DFT results

compound, system, theory, remark, total electron-impact ionization cross section at 70 eV [Å²], total electron-impact ionization cross section at 100 eV [Å²], total electron-impact ionization cross section at 200 eV [Å²], total electron-impact ionization cross section at 500 eV [Å²], total electron-impact ionization cross section at 1000 eV [Å²]
gaseous SnH3(SiMe3), name: trihydrido(trimethylsilyl)tin, binary-encounter-Bethe (BEB) theory on Hartree-Fock orbitals with an ωB97M-V threshold, not checked against measurements, 17.1, 16.1, 12.2, 6.90, 4.12
gaseous MgI(NH2), name: amidoiodomagnesium, binary-encounter-Bethe (BEB) theory on Hartree-Fock orbitals with an ωB97M-V threshold, not checked against measurements, 10.7, 9.89, 7.29, 4.05, 2.40
gaseous VH2, name: vanadium dihydride, binary-encounter-Bethe (BEB) theory on Hartree-Fock orbitals with an ωB97M-V threshold, not checked against measurements; its ionization threshold is unsure; Hartree-Fock's electronic state may differ from DFT's, 5.66, 5.30, 4.11, 2.43, 1.48
gaseous YI3, name: yttrium triiodide, binary-encounter-Bethe (BEB) theory on Hartree-Fock orbitals with an ωB97M-V threshold, not checked against measurements; Hartree-Fock's electronic state may differ from DFT's, 19.1, 17.4, 12.7, 6.96, 4.11